{"formula": "Si2Cl6 adsorption on Si0.5Ge0.5(100), each dimer OH-terminated at Si and H-terminated at Ge, in an alternating (zigzag) arrangement along the row", "case": "coverage 0.82 per nm², intact", "xc": "ωB97M-V//r2SCAN+rVV10", "remark": "not checked against measurements; one random arrangement of the alloy", "ΔE_ads (negative means binding) [eV]": -0.75}
{"formula": "trisilylamine adsorbate on a bare GaAs(110) surface", "case": "coverage 0.74 per nm², intact", "xc": "HSE06-D3//r2SCAN+rVV10", "remark": "the same calculation in r2SCAN+rVV10 missed its lab check", "ΔE_ads (negative means binding) [eV]": -1.08}
{"formula": "SiH2Cl2 on Si-terminated tetragonal WSi2(112) with 9.6 CO nm⁻² preadsorbed", "case": "1.24 nm² cell", "xc": "optB88-vdW//rev-vdW-DF2", "remark": "the same calculation in rev-vdW-DF2 missed its lab check on clean surfaces; the surface itself rearranges; the layer rearranges into a lower form than its reference; the layer has a lower arrangement that the search missed; the search may have missed a lower arrangement of the layer; may include a further rebuilding of the surface; the layer is metastable", "binding energy to the surface (negative if bound) [eV]": -0.45, "change in adsorbate binding energy from the clean surface (positive = weakened, negative = strengthened) [eV]": 0.00}
{"formula": "Hf(NEtMe)4 adsorbed on bare β-Si3N4(0001)", "case": "coverage 0.67 per nm², intact", "xc": "RPBE-D3//r2SCAN+rVV10", "remark": "not checked against measurements; partly dissociated, with a bond stretched by over 18%; the surface is metastable, as it has a lower form", "ΔE_ads (negative means binding) [eV]": -6.96}
{"formula": "Ru(CH2CHCHCH2)(PhEt) adsorbed on Ru(10-15) precovered with 5.9 NH per nm²", "case": "1.69 nm² cell, PhEt: ethylbenzene", "xc": "optB88-vdW//rev-vdW-DF2", "remark": "the same calculation in rev-vdW-DF2 missed its lab check on clean surfaces; the layer rearranges into a higher form than its reference, and a lower one may exist; the search may have missed a lower arrangement of the layer", "binding energy to the surface (negative if bound) [eV]": -2.96, "change in adsorbate binding energy from the clean surface (positive = weakened, negative = strengthened) [eV]": 1.49}
{"formula": "CoCp(CO)2 adsorbed on hydroxylated monoclinic HfO2(001), with 7.6 bridging OH per nm²", "case": "coverage 0.95 per nm², intact", "xc": "ωB97M-V//r2SCAN+rVV10", "remark": "not checked against measurements", "ΔE_ads (negative means binding) [eV]": -0.83}
{"formula": "Si3H8 adsorbed on Ni/Si-terminated NiSi(111) precovered with 0.6 iPr-dad per nm²", "case": "1.54 nm² cell, iPr-dad: 1,4-diisopropyl-1,4-diazabutadiene", "xc": "RPBE//rev-vdW-DF2", "remark": "the same calculation in rev-vdW-DF2 missed its lab check on clean surfaces; an adsorbed state may be short-lived", "binding energy to the surface (negative if bound) [eV]": 0.33}
{"formula": "surface-bound SiH2F2 on silicon-terminated Mo5Si3(110)", "xc": "rev-vdW-DF2", "remark": "this method missed its lab check", "binding energy to the surface (negative if bound) [eV]": -1.20, "formation energy referenced to gas-phase HF, SiH4 and H2 [eV]": -3.67}